We ran PET-OMAD on sulvanite copper niobium sulfide (P-43m, cubic) (temperature: 300) and found that its MLIP-BTE lattice thermal conductivity κL in the best-conducting direction at room temperature is 4.57 W m-1 K-1, its lowest directional lattice thermal conductivity at room temperature from the Boltzmann transport equation with a machine-learning interatomic potential is 4.57 W m-1 K-1, its ratio of largest to smallest principal lattice thermal conductivity at room temperature from the phonon Boltzmann equation with a machine-learnt potential is 1.00, its direction-averaged LTC in the isotopically pure limit at room temperature (MLP-based phonon BTE) is 4.61 W m-1 K-1, its MLIP-predicted mean relative line width of the phonon modes at room temperature from the Peierls-Boltzmann equation is 2.5 % and its MFP below which phonons contribute 50% of κ_lat at room temperature (ML potential, BTE) is 42.1 nm.

When hafnium(IV) oxide (HfO2) (Pnma, orthorhombic) (temperature: 300) is calculated with PET-OMAD, the MLIP-BTE lattice thermal conductivity κL in the best-conducting direction at room temperature is 16.86 W m-1 K-1, the lowest directional lattice thermal conductivity at room temperature from the Boltzmann transport equation with a machine-learning interatomic potential is 10.1 W m-1 K-1, the ratio of largest to smallest principal lattice thermal conductivity at room temperature from the phonon Boltzmann equation with a machine-learnt potential is 1.67, the direction-averaged LTC in the isotopically pure limit at room temperature (MLP-based phonon BTE) is 13.97 W m-1 K-1, the MLIP-predicted mean relative line width of the phonon modes at room temperature from the Peierls-Boltzmann equation is 1.7 % and the MFP below which phonons contribute 50% of κ_lat at room temperature (ML potential, BTE) is 44.7 nm.